{"compound": "Li2Au2Sn", "space_group": "R-3m, no. 166", "method": "DFT-PBEsol", "cell volume per atom [A^3/atom]": 17.1}